Crystal & Symmetry & Case & Method & Result \\
\hline
ordered ZnS$_{0.6}$Se$_{0.2}$Te$_{0.2}$ & R3m, rhombohedral & biaxially strained by -1.5% in the (10$\bar{1}$0) plane & DFT-LDA & computed direct gap E$_{g}$,dir 0.147 eV \\
intermetallic Sc$_{6}$CuAuIn$_{4}$ & I4/mmm, tetragonal & - & GGA-PBEsol & wavenumber of the lowest-lying optical phonon at the Brillouin zone centre (negative if imaginary) 14.45 cm-1 \\